According to r²SCAN+rVV10, WS2 (6 layers, stacked AbA BcB CaC AbA BcB CaC) (sites labeled bottom to top, uppercase for anions and lowercase for cations) (remark: not checked against measurements) has a share of the conduction band minimum on layer 5 from the bottom of 0.00 % and a share of the conduction band minimum on layer 6 from the bottom of 0.00 %.

At the LDA on PBEsol geometries level, randomly placed interstitial C atoms in NiSi [Pnma] (12.0 per 100 lattice sites, begun on the site that a DFT search chose) (remark: the interstitials may not be on their most stable site; a cell changed shape, which a film might not allow; not fully relaxed) shows a density of states at the Fermi level of 0.34 states/(eV atom).

At the RPBE//rev-vdW-DF2 level, CH3NHCHCH2 adsorbed on Co/Si-terminated CoSi(100) (remark: the same calculation in rev-vdW-DF2 missed its lab check) shows an adsorption energy (negative if bound) of -0.71 eV and a formation energy (against CH4(g), NH3(g) and H2(g)) of 3.32 eV.

At the DFT-r2SCAN level, N_i in cubic triniobium aluminide (Nb3Al) [Pm-3n, #223] (remark: the lattice has imaginary phonons in one or more functionals; may depend on the cell's size) shows a relaxation volume (216-site supercell) of 9.0 Å³, a distance from the defect atom to the nearest Al atom of 1.88 Å and a Bader charge of the N defect atom of -1.87 e.

At the DFT-r2SCAN level, a Zn atom (bonded to 3 O; to 4 O without the defect; 2.72 Å from the defect) at interstitial H (charge -1; as H on metal; nearest metals Zn at 1.8 Å, In at 1.9 Å, Zn at 2.7 Å, Ga at 2.7 Å and In at 2.8 Å) in InGaZnO4 (amorphous, low density, 5.24 g/cm³) (remark: such values missed their lab check; a learned potential made the glass; usually not the lowest form at this charge; includes a lasting rearrangement of the glass) shows a quadrupole coupling C_Q of ⁶⁷Zn of 52.2 MHz and a field-gradient asymmetry η of 0.11.

According to r²SCAN+rVV10, Mo(C6H6)2 on a-SiO2 with 2.1 Me3SiO and 2.1 OH per nm² (associative (non-dissociative) adsorption at 0.69 nm⁻²) (remark: one small patch, and a learned potential made the glass; the surface is metastable, as it has a lower form) has a deformation energy of the surface of 0.22 eV, a deformation energy of the adsorbate of 0.05 eV, an interaction energy of the deformed adsorbate and surface of -1.16 eV and a nonlocal dispersion term of the adsorption energy of -0.65 eV.

According to r²SCAN+rVV10, monoclinic ZrO2 (P21/c) alloyed with In and Nb at 3.12% and 3.12% of the metal sites, respectively (cell and ions relaxed to zero stress, single Zr30InNbO64 SQS cell) has a mean Born effective charge of In of 3.72 e, a mean Born effective charge of Zr of 5.31 e, a mean Born effective charge of Nb of 6.25 e and a mean Born effective charge of O of -2.65 e.

At the LDA on r²SCAN+rVV10 geometries level, an isolated slab with 6 metal-atom layers built from bulk P21/c ZrO2 in the (001) orientation (27 Å² surface cell, 1 NH3 added to each of the top and bottom faces) (remark: not checked against measurements; sensitive to the arrangement of H) shows a magnitude of the difference between its faces' vacuum levels of 0.00 eV.

At the RPBE on rescaled r²SCAN geometries level, a free-standing 0.6 nm diameter [110] nanowire of tetragonal tantalum arsenide (TaAs) [I41md, #109] (Ta4As4 per period, 8 atoms in total) (remark: this method missed its lab check on elements' work functions; partly reconstructed from the ideal cut) shows a work function of 4.22 eV.

At the r²SCAN ΔSCF on r²SCAN+rVV10 geometries level, a C atom (bonded to H, 2 C and Ru; one of 4 alike) of intact adsorbed tricarbonyl(1,3-cyclohexadiene)ruthenium on pristine Cu(111) (coverage 1.14 × 10¹⁴ cm⁻²) (remark: not checked against measurements; at best metastable, as a reacted form is lower; a charge-transfer final state, so the main line may lie higher) shows a core-level C 1s binding-energy shift (relative to C bonded to H, 2 C and Ru in gaseous Ru(chd)(CO)3, 1.43, 1.51 and 2.22 Å from its heavy neighbours, after adding the adsorbate-free surface's work function) of -0.52 eV and a final-state (screening) part of the C 1s shift (relative to C bonded to H, 2 C and Ru in gaseous Ru(chd)(CO)3, 1.43, 1.51 and 2.22 Å from its heavy neighbours, after adding the adsorbate-free surface's work function) of -1.87 eV.

According to DFT-r2SCAN, Mo [Im-3m] (in compression along [111], other stresses relaxed) (remark: past the first instability in r2SCAN) has a transverse strain (perpendicular to the load and to [1-10], at 12% compressive strain) of 4.2 %, a transverse strain (perpendicular to the load and to [1-10], at 14% compressive strain) of 5.1 %, a transverse strain (perpendicular to the load and to [1-10], at 16% compressive strain) of 6.0 %, a transverse strain (perpendicular to the load and to [1-10], at 18% compressive strain) of 7.2 %, a transverse strain (perpendicular to the load and to [1-10], at 20% compressive strain) of 8.5 % and a transverse strain (perpendicular to the load and to [1-10], at 22% compressive strain) of 9.6 %.

At the DFT-r2SCAN level, F_i in wurtzite gallium nitride (charge -1, C3v symmetry, atom: the defect's F, with 3 Ga and 6 N as neighbours) (remark: further local modes may be missing) shows an on-site force constant (stiffest axis, with all other atoms held) of 16.4 eV/Å², an on-site force constant (middle axis, with all other atoms held) of 16.3 eV/Å² and an on-site force constant (softest axis, with all other atoms held) of 12.1 eV/Å².

According to LAK + Boltzmann transport with a constant relaxation time, tetragonal BaRh2P2 [I4/mmm, #139] (r2SCAN-optimized geometry) (remark: the same calculation in r2SCAN missed its lab check on Hall coefficients for a constant mean free path; a component's sign depends on the scattering that is assumed) has an ordinary weak-field Hall coefficient at 295 K (negative if electron-like) (field along a) of -0.531 ×10⁻¹⁰ m³/C, an ordinary weak-field Hall coefficient at 295 K (negative if electron-like) (field along c) of 0.497 ×10⁻¹⁰ m³/C and an ordinary weak-field Hall coefficient at 295 K (negative if electron-like) (averaged over directions) of -0.189 ×10⁻¹⁰ m³/C.

According to DFT-HSE06, Hf0.5Zr0.5O2 (polar orthorhombic, Pca2_1) with Sc on 6.25% of cation sites and O-site vacancies of which 1.56% of O sites are compensating and 1.56% uncompensated (σ = 0, Hf15Zr15Sc2O62 SQS (one configuration), monodomain, direction 1 = longest axis, direction 3 = +P defined from the fluorite structure) (remark: not checked against measurements) has an elastic constant C44 of 87 GPa, an elastic constant C55 of 77 GPa and an elastic constant C66 of 115 GPa.

According to LAK on r²SCAN geometries, an O atom (bonded to 2 Ga and 1 Zn at 1.84 to 1.94 Å) in amorphous ternary oxide containing gallium and zinc in a mole ratio of 2 to 1 (undefected host, quenched structure no. 1) (remark: such values missed their lab check; a learned potential made the glass) has a quadrupole coupling C_Q of ¹⁷O of 4.88 MHz.

According to r²SCAN-D4//PBE0-D3(BJ), the gas-phase reaction Hf(OMe)4(C2H4) → Hf(OMe)4 + C2H4 (remark: not checked against measurements; a ligand is only loosely held) has a bond dissociation enthalpy at 298 K of 10.8 kJ/mol.

According to r²SCAN+rVV10, octafluorocyclobutane adsorbed on a free monolayer of MoS2, with one top S in 16 missing (coverage 0.72 per nm², intact) has a deformation energy of the surface of 0.00 eV, a deformation energy of the adsorbate of 0.00 eV, an interaction energy of the deformed adsorbate and surface of -0.39 eV and a nonlocal dispersion term of the adsorption energy of -0.31 eV.

At the HSE06 (partly with r²SCAN force constants) + T-matrix level, Ta on Ga's site in alpha-Ga2O3 [R-3c] (charge +2) (remark: not checked against measurements; the defect's scattering is probably a little low; a weak resonance can come from the cell's size) shows a resonant phonon-scattering frequency of 2.7 THz.

According to DFT-PBEsol, Ga-doped wurtzite AlN with Ga on 8.33% of cation sites (cell and ions relaxed to zero stress, single Al44Ga4N48 SQS cell) (remark: the same calculation in r2SCAN+rVV10 missed its lab check) has an electromechanical coupling kt² of 6.6 %.

According to rev-vdW-DF2, CH3NH2_ads → CH3NH_ads + H_ads on aluminum-terminated Al3Ti(110) (remark: not checked against measurements) has a reaction energy (each species adsorbed separately) of -0.30 eV.

According to r²SCAN with semicore states, an In atom (bonded to 5 O at 2.08 to 2.18 Å) in a-InGaZnO (In:Ga:Zn = 2:1:1) (undefected host, quenched structure no. 3) (remark: such values missed their lab check, which had only other elements; a learned potential made the glass) has a quadrupole coupling C_Q of ¹¹⁵In of -170 MHz.

According to r²SCAN+rVV10, Ge-doped m-ZrO2 (space group P21/c), 6.25 cat.% Ge, with uncompensated O vacancies at 3.12% of O sites (cell and ions relaxed to zero stress, single Zr30Ge2O62 SQS cell) has a monoclinic angle of 98.6 degrees and a volume per cation site of 35.18 Å³.

According to LDA on r²SCAN+rVV10 geometries, w-MgS with a 180° domain wall on (10-10) (zigzag inversion domain boundary IDB*) (remark: not checked against measurements) has a wall energy of 89.1 mJ/m² and a barrier for the whole wall to move one step of 182.3 mJ/m².

At the optB88-vdW//rev-vdW-DF2 level, the reaction Ni(Me-amd)2* → Ni(Me-amd)* + Me-amd* on Al/Ni-terminated NiAl(110) precovered with 4.9 CN per nm² (1.64 nm² cell, Me-amd: N,N'-dimethylacetamidinate) (remark: the same calculation in rev-vdW-DF2 missed its lab check on clean surfaces' barriers; the saddle has no imaginary mode on a rigid slab; the barrier may be too low, as DFT didn't follow the whole path; it binds differently on the clean surface; the clean surface's cell may differ in width) shows an energy of the transition state less that on the clean surface, both relative to the gas of 0.08 eV.